Computed values

At the r²SCAN level, Si_Zn with added H near the a-HfO2/a-InGaZn4O7 interface (at a depth of 2.3 Å in amorphous InGaZn4O7 from interface 1) (remark: one site in one model; not checked against measurements) shows a H dissociation energy to interstitial H 5.8 Å into a-InGaZn4O7, EF at the VBM of a-InGaZn4O7 of 0.08 eV, an Eb (positive if bound) vs. interstitial H 5.8 Å into amorphous InGaZn4O7, EF at mid-gap of amorphous InGaZn4O7 of 0.08 eV and an energy to release H to an interstitial site 5.8 Å into amorphous InGaZn4O7, Fermi level at the CBM of amorphous InGaZn4O7 of 0.08 eV.